Calculated properties

We ran r2SCAN molecular dynamics on one impact of a neutral 50 eV Ar atom on single-silanol α-cristobalite SiO2(101) (4.9 nm⁻²) dosed with 4.9 nm⁻² HCl (normally incident, aim offset 0.1 Å from the highest Si atom, line passing Cl (2.3 Å above the top) at 1.42 Å and H (0.8 Å above the top) at 0.07 Å, slab 0 K, depth origin at the host's highest atom, increasing downward, negative above) (remark: one trajectory, not a mean) and found that its kinetic energy of the substrate at t = 0.8 fs is 0.00 eV, its kinetic energy of the substrate at t = 5 fs is 0.00 eV, its kinetic energy of the substrate at t = 9.2 fs is 0.01 eV, its kinetic energy of the substrate at t = 13.4 fs is 0.16 eV, its kinetic energy of the substrate at t = 17.7 fs is 1.80 eV and its kinetic energy of the substrate at t = 22.4 fs is 6.58 eV.